- Co2NiAl (space group I-4m2): HSE06 hybrid DFT DOS within ~0.2 eV of E_F 0.372 states/eV per atom, spin polarisation near the Fermi level -27.16 %, largest atomic spin magnetic moment 1.911 μ_B
- VCuAl (space group P4/nmm): DFT-LDA DOS within ~0.2 eV of E_F 0.557 states/eV per atom
- NbSn (space group Cmcm), (001) surface, 4.4 Å film: HSE06 hybrid DFT DOS within ~0.2 eV of E_F 0.661 states/eV per atom
- ScZr2Ni2 (100) (space group P4/mbm), 3.6 Å film: HSE12s DOS within ~0.2 eV of E_F 0.885 states/eV per atom
- LaPtBN (space group P4/nmm), (100) surface, 9.5 Å film: r2SCAN+SOC (remark: doubtful) DOS within ~0.2 eV of E_F 0.392 states/eV per atom
- Pt4Cu5Al (space group P-1), (001) surface, 11.5 Å film: r2SCAN meta-GGA DOS within ~0.2 eV of E_F 0.370 states/eV per atom
- Mn3Rh, film, in (111) orientation,, about 8 Å thick: HSEsol DOS within ~0.2 eV of E_F 0.771 states/eV per atom
- TaV5C4 (100) (space group C2/m), 12.3 Å film: DFT (PBEsol) DOS within ~0.2 eV of E_F 0.842 states/eV per atom
- Ca2MgAg3 (space group P-3m1), (10-10) surface, 13.0 Å film: HSEsol (remark: doubtful) DOS within ~0.2 eV of E_F 0.502 states/eV per atom
- LaPdZnGa2 (100) (space group I-4m2), 4.3 Å film: HSE12s DOS within ~0.2 eV of E_F 0.618 states/eV per atom
- TaPd3, film, in (10-10) orientation,, about 14 Å thick ({10-10} on the underlying hexagonal axes), with Au for the outermost Pd: WC DOS within ~0.2 eV of E_F 0.625 states/eV per atom
- ordered Mg2PtIn0.5Al0.5 (11-20) (space group P-6m2), 11.2 Å film: r2SCAN meta-GGA DOS within ~0.2 eV of E_F 0.478 states/eV per atom